DFT results

HSE06 on r2SCAN geometries run on underdense amorphous InGaZnO4 of density 5.24 g/cm³, Ga atom (bonded to 4 O; 3.94 Å from the defect) (the higher in coupling of 2 such) at interstitial H (charge +1; as a hydroxyl; nearest metals Zn at 2.7 Å, Zn at 2.7 Å, Zn at 2.7 Å, Zn at 3.5 Å and In at 3.8 Å) (remark: such values missed their lab check; a learned potential made the glass) finished: gallium-71 quadrupolar coupling C_Q = 11.2 MHz